Calculated properties

amorphous HfO2 surface at a coverage of 6.7 OH per nm², Si atom (in CH3Cl2Si; bonded to C and 2 Cl, and to O of the surface) of reacted SiMeCl3 (split into CH3Cl2Si (on O) and Cl (on Hf)), coverage 0.84 per nm² by r2SCAN+rVV10 (remark: one small patch, and a learned potential made the glass; other products may be lower) → r(Si-C) 1.83 Å, distance from Si to its nearest bonded Cl neighbour 2.07 Å, length of the longest silicon–chlorine bond 2.08 Å, Si(adsorbate)-O(surface) bond distance 1.60 Å, height above the topmost non-hydrogen atom of the adsorbate-free surface 0.1 Å